DFT results

1. Ni<sub>6</sub>In<sub>2</sub>N (Fm-3m): LDA V/N 11.3 Å³ per atom
2. MgCaZn3Te5 (Imm2): r2SCAN+D3(BJ) average high-frequency dielectric constant 6.316, directionally averaged long-wavelength refractive index 2.513
3. Sc2GaN3 (P-3m1), +0.5% biaxial strain in the (0001) plane: CHGNet 0.3.0 (machine-learned potential) strain-induced change in total energy 0.491 meV atom⁻¹, direction-averaged in-plane stress σ<sub>ip</sub> (positive for tension) 1.433 GPa
4. Cd<sub>2</sub>Zn<sub>6</sub>S<sub>5</sub>Se<sub>3</sub> (P3m1): RS-DDH calculated E<sub>g</sub>^dir 2.043 eV
5. MgYCu2Si2 (P-3m1): r²SCAN formation enthalpy -0.48 eV per atom
6. Y<sub>2</sub>MoNbSi<sub>2</sub> (P-4m2): r²SCAN spin polarisation near the Fermi level -27.41 %, largest local magnetic moment (spin contribution) 0.258 μ_B
7. Bi<sub>3</sub>SbO<sub>4</sub>F<sub>4</sub> (Cm): rVV10 D<sub>calc</sub> 8.098 g/cm3, ⟨d<sub>NN</sub>⟩ 2.295 angstrom, a-axis length 7.690 angstrom, lattice constant b 7.581 angstrom, c lattice constant 7.308 angstrom, cell angle beta (conventional cell) 121.2 °
8. BaPdSbO6 (P312): r²SCAN density of states N(E) averaged over approximately E<sub>F</sub> ± 0.2 eV 0.778 states/eV per atom